* clean h-La<sub>2</sub>O<sub>3</sub>(0001) surface, ordered monolayer of the thiol C6H6S (R-SH → RS* + H*, R = phenyl, H* on a surface anion), 2-molecule cell, 4.99 molecules/nm²: optB88-vdW on rev-vdW-DF2 geometries (remark: this kind of calculation missed its lab check; such changes were mostly too negative; includes a rearrangement of the surface) coating-induced vacuum level shift without band bending 0.11 eV
* amorphous Ga-Zn oxide (Ga:Zn = 2:1), Ga atom (bonded to 4 O; 3.52 Å from the defect) at an O vacancy holding one H (charge -1; as H on metal; the missing O was bonded to 3 Ga; nearest metals Ga at 1.7 Å, Ga at 1.8 Å, Ga at 2.2 Å, Zn at 2.9 Å and Ga at 3.1 Å): r²SCAN (remark: such values missed their lab check; a learned potential made the glass; metals trap two of the electrons) ⁷¹Ga quadrupole coupling C_Q (eQV_zz/h) 14.0 MHz, quadrupole asymmetry parameter η 0.69
* CdTe (space group F-43m) doped with 4.5×10²⁰ cm⁻³ Cu occupying 3.12% of the Cd sublattice, neutral dopants in a periodic supercell, lattice constants fixed at the undoped r2SCAN+rVV10 values, without SOC: TASK on r2SCAN geometries (remark: not checked against measurements) mean energy of the minority-spin Cu d level in the valence band (above the valence band edge) -0.18 eV, bottom of the minority-spin Cu d level in the valence band (above the valence band edge) -0.50 eV, top of the minority-spin Cu d level in the valence band (above the valence band edge) -0.09 eV, filling of the minority-spin Cu d level in the valence band 88 %, share on Cu of the minority-spin Cu d level in the valence band 35 %
* Ti(C<sub>6</sub>H<sub>6</sub>)<sub>2</sub> on Si/Ti-terminated Ti<sub>5</sub>Si<sub>3</sub>(0001): rev-vdW-DF2 (remark: this method missed its lab check) adsorption energy, with more negative values meaning stronger binding -2.57 eV, reaction energy of formation from solid titanium, gaseous CH<sub>4</sub> and gaseous H<sub>2</sub> 10.03 eV
* h-BN (P63/mmc), C on B's site next to C on B's site, at the measured lattice, charge +1, spin 1/2, about C2v symmetry, nucleus: N with 1 C at 1.39 Å and 2 B at 1.46 to 1.47 Å, 1.39 Å from the atom with the most spin, mean of 2 alike: r2SCAN on HSE06 geometries ¹⁴N NQCC 2.53 MHz, integrated spin magnetization in the atom's Voronoi volume 0.051 electrons
* magnesium interstitial in amorphous CaMgSi<sub>2</sub>O<sub>6</sub>, charge q = +2, average of all cells: r2SCAN+rVV10 on r2SCAN geometries (remark: not checked against measurements; a learned potential made the glass; a lower path may be missing) migration barrier over 10 Å from the lowest-energy site 2.29 eV
* reaction Pt(CH3)3(Cp)* → Pt(CH3)3* + (Cp)* on Si-terminated PtSi(011) (axes b < a < c) precovered with 5.7 Cl per nm², A = 1.58 nm²: rev-vdW-DF2 (remark: the surface itself rearranges; the layer rearranges into a higher form than its reference, and a lower one may exist; DFT didn't follow the whole path) r(Pt···C) of the scissile bond in the transition structure 2.33 Å, transition-state imaginary-mode wavenumber with immobile slab atoms, sign dropped 40 cm-1, net charge on the adsorbate at the saddle point (Bader partitioning) 0.13 e, zero-point energy correction to the forward activation energy 0.00 eV
* non-polar orthorhombic (Pbcn) HfO2 with La on 6.25% of the cation sites and Nb on 6.25% of the cation sites, clamped to the polar phase's (001) plane at -2% biaxial strain, in its own lowest orientation, one quasi-random Hf28La2Nb2O64 cell: HSE06 on r2SCAN+rVV10 geometries (remark: not checked against measurements) calculated energy gap (counting any defect levels) 5.02 eV
* cubic beryllium selenide (F-43m), under uniaxial tension along [110], all other stress components relaxed: r²SCAN transverse strain ε<sub>⊥</sub> orthogonal to [001] and the load under an applied tensile strain of 1% 0.0 %, transverse strain ε<sub>⊥</sub> orthogonal to [001] and the load under an applied tensile strain of 2.5% 0.0 %, transverse strain ε<sub>⊥</sub> orthogonal to [001] and the load under an applied tensile strain of 5% -0.1 %, transverse strain ε<sub>⊥</sub> orthogonal to [001] and the load under an applied tensile strain of 7.5% -0.1 %, transverse strain ε<sub>⊥</sub> orthogonal to [001] and the load under an applied tensile strain of 10% -0.1 %, transverse strain ε<sub>⊥</sub> orthogonal to [001] and the load under an applied tensile strain of 12.5% -0.1 %
* gas-phase ion-pair formation e⁻ + YCp2H → YCp2⁺ + H⁻ + e⁻: PBE0-D3(BJ)//ωB97X-D3(BJ) (remark: not checked against measurements) thermochemical onset at 0 K 7.18 eV
* hydroxylated wurtzite ZnO(0001) (5.6 bridging OH/nm²), Zn atom (in HOZn; bonded to O, and to 2 O of the surface) of the adsorbed product of the step O-ZnMe* + H2O → O-Zn(OH)* + CH4 (earlier: ZnMe2 binds at O-H and loses Me as CH4), areal coverage of 0.92 per square nanometer: HSE06 ΔSCF on r2SCAN+rVV10 geometries (remark: not checked against measurements; the slab has an unscreened polarization field; the product may have lower forms) core-level Zn 2p3/2 binding-energy shift (relative to Zn bonded to 2 C in gaseous ZnMe2) -3.41 eV
* gaseous Hf(NMe2)3(OiPr), name: tris(dimethylamido)(isopropoxo)hafnium: binary-encounter-Bethe (BEB) theory on G0W0 levels//ωB97X-D3(BJ) (remark: not checked against measurements) electron-impact total ionization cross section (TICS) at 8 eV 0.00432 Å², electron-impact total ionization cross section (TICS) at 10 eV 1.09 Å², electron-impact total ionization cross section (TICS) at 12 eV 2.82 Å², electron-impact total ionization cross section (TICS) at 15 eV 6.83 Å², electron-impact total ionization cross section (TICS) at 20 eV 16.2 Å², electron-impact total ionization cross section (TICS) at 30 eV 29.4 Å²
* splitting of an adsorbed H<sub>2</sub> molecule into 2 H adatoms on N-precovered Ir(111), N coverage 5.8 nm⁻², A = 1.03 nm²: harmonic transition-state theory on optB88-vdW//rev-vdW-DF2 (remark: the same calculation in rev-vdW-DF2 missed its lab check on clean surfaces' barriers; a stray imaginary mode, so a lower structure may lie near; the saddle is mainly another motion than the bond's breaking) log10 of the forward rate constant in s⁻¹ at 200 °C 11.1, log10 of the forward rate constant in s⁻¹ at 300 °C 11.1, log10 of the forward rate constant in s⁻¹ at 400 °C 11.2
* Ni at the coincidence interface of Mo(110) with N-terminated TiN(111), one solute atom per 0.98 nm², matched at 14:13 surface cells, rotated by 0.8°, TiN strained by 0.2% and -2.7%: PBEsol (remark: not checked against measurements; an idealized interface, with no sites tried inside the TiN) segregation energy at the most stable site, relative to a substitutional site in bulk Mo (negative = favorable segregation) -0.53 eV
* Si-H cleavage, SiH<sub>2</sub>(GeH<sub>3</sub>)-H cluster for SiGe, water assisted by NH<sub>3</sub>, aqueous, microsolvated by 3 extra waters, 1 mol/L etchant, associative route: ωB97M-V/SMD//B3LYP-D4 (remark: this method missed its lab check) electronic energy of the reactant complex relative to the isolated reactants -21.7 kJ mol⁻¹, ΔE<sub>elec</sub> of TS1 (Si–O formation, H transfer) vs. separated reactants 22.5 kJ mol⁻¹, electronic energy of the adduct intermediate relative to the separated reactants 4.0 kJ mol⁻¹, electronic energy of TS2 (Si–H bond cleavage and H transfer) relative to separated reactants 48.9 kJ mol⁻¹, E<sub>elec</sub>(PC) rel. to isolated reactants -59.3 kJ mol⁻¹
* HF-mediated oxidation of the Si-H linkage of cluster Si(GeH<sub>3</sub>)<sub>3</sub>-H (SiGe model) by H<sub>2</sub>O<sub>2</sub> in H2O, concerted oxidation pathway, 3 extra explicit waters, 1 mol L⁻¹ pre-associated etchant: ωB97M-V/C-PCM//B3LYP-D4 (remark: this method missed its lab check) overall free-energy barrier ΔG‡ (25 °C, largest climb from the reactants or any earlier minimum) 149.1 kJ mol⁻¹, base-10 logarithm of the per-bond Eyring rate in s⁻¹ at 25 °C and a pre-associated etchant concentration of 1 mol L⁻¹ -13.3